Computed values

substitutional defect (CH)_S in an unsupported 2H-WS2 monolayer by HSE06 => most stable charge state for EF at midgap -1 e, upper limit of the stable charge-state range 0.00 e, most negative thermodynamically stable charge -1 e
Se-site Mn in free-standing 2H-WSe2 single layer by dielectric-dependent range-separated hybrid r2SCAN => most stable charge state for EF at midgap 0.00 e, upper limit of the stable charge-state range 1 e, most negative thermodynamically stable charge -1 e
Hf-substitutional Cu in freestanding ML 1T-HfS2 by HSE06 (remark: a further charge may be stable) => most stable charge state for EF at midgap -1 e, upper limit of the stable charge-state range 1 e, most negative thermodynamically stable charge -2 e
Ti on S's site in free-standing monolayer 1T-SnS2 by r2SCAN+rVV10 (remark: a further charge may be stable) => most stable charge state for EF at midgap 1 e
N replacing one Se atom in an isolated Janus WSSe monolayer of 2H type by dielectric-dependent range-separated hybrid r2SCAN => most stable charge state for EF at midgap -1 e, upper limit of the stable charge-state range 1 e, most negative thermodynamically stable charge -1 e
In on B's site in free-standing monolayer h-BN by rev-vdW-DF2 => most stable charge state for EF at midgap 0.00 e
indium atom replacing gallium in a free-standing GaSe monolayer by r2SCAN+rVV10 => most stable charge state for EF at midgap 0.00 e
cobalt adatom on a free-standing trigonal-prismatic (2H) MoTe2 monolayer by dielectric-dependent range-separated hybrid r2SCAN => most stable charge state for EF at midgap 1 e, upper limit of the stable charge-state range 1 e, most negative thermodynamically stable charge -1 e
bromine atom replacing sulfur in a free-standing GaS monolayer by HSE06 => most stable charge state for EF at midgap 1 e, upper limit of the stable charge-state range 1 e, most negative thermodynamically stable charge -1 e
substitutional defect (N2)_S in an unsupported 2H-MoS2 monolayer by r2SCAN+rVV10 => most stable charge state for EF at midgap 0.00 e
Mo-site Hf in free-standing 2H-MoSe2 single layer by HSE06 => most stable charge state for EF at midgap -1 e, upper limit of the stable charge-state range 0.00 e, most negative thermodynamically stable charge -2 e
Se-substitutional Sn in freestanding ML 1T-PtSe2 by dielectric-dependent range-separated hybrid r2SCAN (remark: a charge is only barely stable) => most stable charge state for EF at midgap 0.00 e, upper limit of the stable charge-state range 1 e, most negative thermodynamically stable charge -2 e
W-site Te in free-standing 2H-WTe2 single layer by r2SCAN+rVV10 => most stable charge state for EF at midgap 0.00 e
Te substituting for Se in freestanding pentagonal-structured monolayer PdSe2 by r2SCAN+rVV10 => most stable charge state for EF at midgap 0.00 e
Sn adatom defect on a suspended 1T-SnSe2 monolayer by dielectric-dependent range-separated hybrid r2SCAN => most stable charge state for EF at midgap 1 e, upper limit of the stable charge-state range 2 e, most negative thermodynamically stable charge 0.00 e
Sn-vacancy defect in suspended monolayer SnSe with the puckered, black-phosphorus-like structure by dielectric-dependent range-separated hybrid r2SCAN (remark: a charge is only barely stable) => most stable charge state for EF at midgap -2 e, upper limit of the stable charge-state range 2 e, most negative thermodynamically stable charge -2 e
Si on In's site in free-standing monolayer InSe by r2SCAN+rVV10 => most stable charge state for EF at midgap 1 e